La3GaO6 in Cmc21
functional: the study of doping limits (r2SCAN, against HSE06's band edges)
n-type dopability limit below the conduction-band minimum (CBM): 0.98 eV
E_pin(p-type) − E_VBM: 1.09 eV